When Cu2ZnSiS4 (Pmn21) is measured, the band gap is 2.94 eV (orthorhombic, wurtzite-derived). r2SCAN+D3(BJ)-ATM predicts that wurtz-stannite CZSiS has a calculated maximum bandgap in the neighbourhood of the Fermi energy of 1.848 eV and a calculated E_gap (HOMO-LUMO) of 1.848 eV.
DFT-HSE06 predicts that a neutral Pd vacancy (site 2 of 4) in Pd7In3 (space group C2/m) (30-atom cell, Pd-rich) (remark: doubtful: it includes the strain energy of another functional's geometry) has a defect formation enthalpy ΔH_f of 1.35 eV.
DFT-r2SCAN gives a film, in (11-20) orientation, of potassium hexafluoroiridate(V) (about 8 Å thick (on the ordered crystal's own axes)) an electron affinity χ of 7.04 eV.
DFT-r2SCAN gives Co on the Zn site in TaNiCuZn (space group F-43m) (1 in 8) a N(E) within ~0.4 eV of E_F of 0.490 states/eV per atom, a spin polarization ratio near the Fermi energy of -0.42 %, a total spin moment per cell of 1.645 μ_B and a largest single-site spin moment (m_max) of 1.959 μ_B.
Hartree-Fock gives Bi substituting for Se in Ag2InGaSe2Te2 (space group C2) (1 in 8) a calculated maximum bandgap in the neighbourhood of the Fermi energy of 6.368 eV and a calculated E_gap (HOMO-LUMO) of 6.368 eV.
DFT-r2SCAN predicts that a neutral Ta vacancy (next to 3 C and 3 N) in Ta4WC2N3 (space group Cm) (30-atom cell) has a mean outward relaxation of the nearest neighbours around the defect of 0.105 angstrom and a maximum host-atom displacement Δr_max of 0.158 angstrom.
DFT-PBEsol predicts that Ag7Au2 (space group C2/m) has a N(E) within ~0.4 eV of E_F of 0.260 states/eV per atom and a frequency of the highest optical mode at Γ in the computed cell of 174.6 cm⁻¹.
optB86b-vdW predicts that K₂HfH₂F₄ (space group Amm2) has a V/N of 12.9 Å³/atom.
r2SCAN+D3(BJ) gives TaSn₃S₂Se₆ (space group P3m1) a length of lattice vector a of 3.707 angstrom and a length of lattice vector c of 24.67 angstrom.
DFT-r2SCAN gives Cu₃AsTe₄ (space group Fmm2) a N(E) within ~0.4 eV of E_F of 0.386 states/eV per atom.
DFT-PBEsol predicts that Se on the Te site in Y₂TeS (space group R3m) (1 in 13) (remark: doubtful: the average over energy may be far from the value at the Fermi level itself, and can even change the other way) has a N(E) within ~0.4 eV of E_F of 0.281 states/eV per atom.
HISS+SOC predicts that the (010) surface of GaAl4As2Sb3 (space group Cm) (4.2 Å film) has an electron affinity χ of 3.61 eV.